DFT results

Formula, Space group, Functional, Highest ²⁰⁹Bi NQR frequency [MHz]
Ba2BiI, "R-3m, #166", r2SCAN+rVV10, 20.2
Ca2BiCl, "R-3m, #166", r2SCAN+rVV10, 33.8